formula	symmetry	system	functional	calculated band gap [eV]
Sc₃In₂Al	#123	-	r2SCAN	0.00
CrNi5	Cmmm	-	HISS	0.00
LiSb₃O₄Cl₂	#38	+3% biaxial strain in the (100) plane, other dimensions held	PBE0	3.58
Rb₆OTe₂	#225	-	MS0	1.92
KCd₂InTe₂Se₂	#42	-	LDA	0.55
Sc₂In₂O	#166	-	LDA	0.00
AlB2N2P	I-4m2	-3% uniaxial strain along [110]	HSE06	1.98
NaLiSnO₃	#5	-	HISS	4.85
RbAg₂RhF₆	#148	-	sX-LDA	4.15
In₄Bi	#164	-1.6% uniaxial strain along [1-100]	HSE06	0.00
Mg₃ZnO₄	#25	-1.5% biaxial strain in the (001) plane	r2SCAN	2.47
Au₂BrI	#101	-	evGW@r²SCAN	2.77